Simulation summary

According to r²SCAN, ScTi2N3 (space group Immm) has a mean atomic volume of 10 Å^3/atom. At the r²SCAN level, the (001) facet of tetragonal Au<sub>3</sub>Co<sub>2</sub>Nb<sub>3</sub> (space group P4/mmm) shows an E<sub>ad</sub> (intact H<sub>2</sub>O, r2SCAN) of -0.25 eV. According to r²SCAN, orthorhombic MoB<sub>2</sub>O<sub>6</sub> (space group P222<sub>1</sub>) has an E<sub>form</sub> of -2.3 eV per atom. At the r2SCAN+rVV10 level, tetragonal CuNdCl<sub>4</sub> (space group I4<sub>1</sub>/a) shows a bulk modulus K of 59 GPa. At the r²SCAN level, monoclinic Hf<sub>7</sub>NaSi<sub>7</sub>Te<sub>7</sub> (space group C2/c) shows a computed VBM–CBM gap of 0.0 eV. At the r2SCAN+D4 level, monoclinic Ir<sub>4</sub>Zr<sub>2</sub>Li<sub>3</sub>Te<sub>12</sub> (space group P2/m) shows a bulk modulus K of 36 GPa. At the r²SCAN level, orthorhombic Cd<sub>2</sub>Rh<sub>5</sub>SiB<sub>2</sub> (space group Pmmm) shows a magnetic moment per atom of 0.0 Bohr magnetons per atom. At the r²SCAN level, LiMgHf2B6 (space group R3m) shows a computed VBM–CBM gap of 0.0 eV.